First-principles data

- TaAg (P4/mmm): SevenNet-l3i5 (machine-learned potential) shear modulus (VRH average) 43.45 GPa, E_VRH 119.8 GPa, elastic constant C11 256.6 GPa, elastic constant C12 118.2 GPa, elastic constant C13 127.9 GPa, elastic constant C33 224.4 GPa
- C1 Mn2 Si2 Zr2 (#139): PET-OMat-S (machine-learned potential) shear modulus (VRH average) 93.55 GPa, E_VRH 233.7 GPa, elastic constant C11 282.1 GPa, elastic constant C12 131.4 GPa, elastic constant C13 67.01 GPa, elastic constant C33 302.7 GPa
- CoCl₂ (cobaltous chloride) (#164): r2SCAN+rVV10 shear modulus (VRH average) 14.59 GPa, E_VRH 37.62 GPa, highest spin magnetic moment among all atomic sites 2.624 Bohr magnetons, ΔE relative to R3̄m -0.08 meV/atom, ν (Hill average) 0.289 [experiment: CoCl2 (rhombohedral, R-3m): ordered moment 3.1 μB (for Co, neutron diffraction)]
- CdSc2SnO6 (R3): SevenNet-l3i5 (machine-learned potential) shear modulus (VRH average) 59.07 GPa, E_VRH 157.1 GPa, elastic constant C11 257.1 GPa, elastic constant C12 135.5 GPa, elastic constant C13 102.7 GPa, elastic constant C33 207.8 GPa
- Ag1 Ca2 Li1 P2 (#187): AM05 shear modulus (VRH average) 41.13 GPa, E_VRH 100.7 GPa, elastic constant C11 142.8 GPa, elastic constant C12 50.53 GPa, elastic constant C13 28.74 GPa
- Cd1 Cs1 F6 Li1 (#163): PET-MAD-S 1.6 (machine-learned potential) shear modulus (VRH average) 10.29 GPa, E_VRH 27.00 GPa, elastic constant C11 38.83 GPa, elastic constant C12 19.42 GPa, elastic constant C13 15.34 GPa, elastic constant C33 37.97 GPa
- Fe1 Ir1 Sc2 (#123): MACE-MPA-0 (machine-learned potential) shear modulus (VRH average) 55.35 GPa, E_VRH 144.4 GPa, elastic constant C11 191.1 GPa, elastic constant C12 81.49 GPa, elastic constant C13 87.44 GPa, elastic constant C33 219.2 GPa
- Ag1 Co4 Ti5 (#123): PBEsol shear modulus (VRH average) 50.23 GPa, E_VRH 136.6 GPa, elastic constant C11 220.5 GPa, elastic constant C12 130.8 GPa, elastic constant C13 136.1 GPa, elastic constant C33 209.5 GPa
- Al3 Pt1 Ti2 (#194): MACE-MPA-0 (machine-learned potential) shear modulus (VRH average) 67.34 GPa, E_VRH 170.9 GPa, elastic constant C11 210.6 GPa, elastic constant C12 63.09 GPa, elastic constant C13 88.56 GPa, elastic constant C33 210.9 GPa
- Mn4CoAl5 (P4/mmm): PET-OMat-S (machine-learned potential) shear modulus (VRH average) 91.10 GPa, E_VRH 226.3 GPa, elastic constant C11 305.2 GPa, elastic constant C12 62.98 GPa, elastic constant C13 104.0 GPa, elastic constant C33 184.6 GPa
- Si5Ge3Sn2 (Cm): GFN1-xTB (tight binding) shear modulus (VRH average) 34.98 GPa, E_VRH 91.29 GPa, ν (Hill average) 0.305, empirical Vickers hardness estimate 5.282 GPa, isotropic aggregate V_P 5.522 km s⁻¹, transverse elastic wave velocity in the polycrystal 2.925 km s⁻¹
- Hg2 Mg3 S1 Te4 (#160): PET-OMat-S (machine-learned potential) shear modulus (VRH average) 12.80 GPa, E_VRH 34.38 GPa, elastic constant C11 57.75 GPa, elastic constant C12 28.42 GPa, elastic constant C13 23.53 GPa, elastic constant C33 61.23 GPa
- Cd1 La1 P1 S1 (#166): r2SCAN shear modulus (VRH average) 26.55 GPa, E_VRH 69.93 GPa, elastic constant C11 101.9 GPa, elastic constant C12 53.77 GPa, elastic constant C13 43.11 GPa
- Sc2MnCuC (P4/mmm): r2SCAN (remark: not the ground state; doubtful) shear modulus (VRH average) 73.45 GPa, E_VRH 178.8 GPa, elastic constant C11 243.1 GPa, elastic constant C12 29.36 GPa, elastic constant C13 43.82 GPa, elastic constant C33 228.1 GPa
- Zn6TeS5 (P31m): Stillinger-Weber (force field) shear modulus (VRH average) 28.76 GPa, E_VRH 76.67 GPa, elastic constant C11 117.6 GPa, elastic constant C12 58.87 GPa, elastic constant C13 53.84 GPa, elastic constant C33 120.0 GPa
- Ga2 Ge1 S4 (#12): PET-MAD-S 1.6 (machine-learned potential) shear modulus (VRH average) 22.08 GPa, E_VRH 48.15 GPa, ν (Hill average) 0.090, isotropic aggregate V_P 3.599 km s⁻¹, transverse elastic wave velocity in the polycrystal 2.415 km s⁻¹, elastic Debye temperature θ_D 283.2 K
- Ag2TiWO6 (R3): CHGNet 0.3.0+D3(BJ) (machine-learned potential) shear modulus (VRH average) 8.93 GPa, E_VRH 25.92 GPa, elastic constant C11 150.4 GPa, elastic constant C12 96.73 GPa, elastic constant C13 63.87 GPa, elastic constant C33 89.04 GPa
- C₆H₁₈B₃Cl₆N₃Ge₃ (#161), constrained to the C₆H₁₈B₃Cl₆N₃Si₃ lattice: SevenNet-0+D3(BJ) (machine-learned potential) shear modulus (VRH average) 7.05 GPa, E_VRH 18.33 GPa, elastic constant C11 27.67 GPa, elastic constant C12 13.86 GPa, elastic constant C13 8.15 GPa, elastic constant C33 23.62 GPa
- Ba3 Ca1 O10 Ti4 (#139): MACE-MPA-0 (machine-learned potential) shear modulus (VRH average) 50.69 GPa, E_VRH 132.8 GPa, elastic constant C11 258.1 GPa, elastic constant C12 80.53 GPa, elastic constant C13 71.91 GPa, elastic constant C33 136.4 GPa
- Ge2 Mn1 Se1 Te2 (#71): PET-OMat-S (machine-learned potential) (remark: not the ground state) shear modulus (VRH average) 27.81 GPa, E_VRH 70.48 GPa, ν (Hill average) 0.267, isotropic aggregate V_P 3.845 km s⁻¹, transverse elastic wave velocity in the polycrystal 2.168 km s⁻¹, elastic Debye temperature θ_D 245.6 K
- TaGe₂ (tantalum digermanide) (#129): PET-OMat-S (machine-learned potential) shear modulus (VRH average) 69.92 GPa, E_VRH 180.0 GPa, ΔE relative to P6222 81.96 meV/atom, ν (Hill average) 0.287, isotropic aggregate V_P 4.733 km s⁻¹, transverse elastic wave velocity in the polycrystal 2.587 km s⁻¹
- Cu4 N1 (#221), constrained to the Co₄N lattice: MACE-MPA-0 (machine-learned potential) shear modulus (VRH average) 82.42 GPa, E_VRH 223.4 GPa, elastic constant C11 440.7 GPa, elastic constant C12 165.8 GPa, elastic constant C44 57.76 GPa, ν (Hill average) 0.355
- Al7 As3 N3 Sb1 (#44): PET-OMAD-S (machine-learned potential) shear modulus (VRH average) 45.76 GPa, E_VRH 119.5 GPa, ν (Hill average) 0.306, isotropic aggregate V_P 6.379 km s⁻¹, transverse elastic wave velocity in the polycrystal 3.374 km s⁻¹, elastic Debye temperature θ_D 436.4 K
- Hf2ZrNi4As4 (I-42m): MACE-MPA-0 (machine-learned potential) shear modulus (VRH average) 60.89 GPa, E_VRH 158.3 GPa, elastic constant C11 208.7 GPa, elastic constant C12 91.35 GPa, elastic constant C13 91.76 GPa, elastic constant C33 217.2 GPa
- Cs1 O2 Rb1 (#5), C2 configuration, 62% heteroatomic pairs: SevenNet-l3i5 (machine-learned potential) shear modulus (VRH average) 10.32 GPa, E_VRH 27.12 GPa, maximum zone-centre vibrational frequency of the computational cell 763.2 1/cm, energy relative to the C2/c ordering 0.466 meV/atom, ν (Hill average) 0.313, isotropic aggregate V_P 3.016 km s⁻¹
- Be1 Mg3 N2 O1 (#123): MACE-MPA-0 (machine-learned potential) shear modulus (VRH average) 88.49 GPa, E_VRH 221.6 GPa, elastic constant C11 309.6 GPa, elastic constant C12 36.04 GPa, elastic constant C13 72.10 GPa, elastic constant C33 373.2 GPa
- Ge2 In4 La3 (#12): MACE-MPA-0 (machine-learned potential) shear modulus (VRH average) 29.11 GPa, E_VRH 74.01 GPa, ν (Hill average) 0.271, isotropic aggregate V_P 3.722 km s⁻¹, transverse elastic wave velocity in the polycrystal 2.085 km s⁻¹, elastic Debye temperature θ_D 227.2 K
- Hg1 Mg1 S4 Zn2 (#121): MACE-MPA-0 (machine-learned potential) shear modulus (VRH average) 23.52 GPa, E_VRH 62.46 GPa, elastic constant C11 75.94 GPa, elastic constant C12 50.18 GPa, elastic constant C13 52.24 GPa, elastic constant C33 83.28 GPa
- CrInF6 (R-3): PBEsol shear modulus (VRH average) 29.24 GPa, E_VRH 65.64 GPa, elastic constant C11 57.85 GPa, elastic constant C12 -8.53 GPa, elastic constant C13 28.87 GPa, elastic constant C33 88.40 GPa
- CuVF6 (R-3): PET-MAD-S 1.6+D3(BJ) (machine-learned potential) shear modulus (VRH average) 17.09 GPa, E_VRH 44.65 GPa, elastic constant C11 56.31 GPa, elastic constant C12 18.43 GPa, elastic constant C13 31.55 GPa, elastic constant C33 83.92 GPa
- Al1 F1 Te1 (#2): optPBE-vdW shear modulus (VRH average) 12.15 GPa, E_VRH 30.38 GPa, ν (Hill average) 0.250
- Hg1 Mg1 Te2 (#156): PET-OMat-S (machine-learned potential) shear modulus (VRH average) 12.63 GPa, E_VRH 33.71 GPa, elastic constant C11 52.78 GPa, elastic constant C12 29.16 GPa, elastic constant C13 20.44 GPa, elastic constant C33 59.06 GPa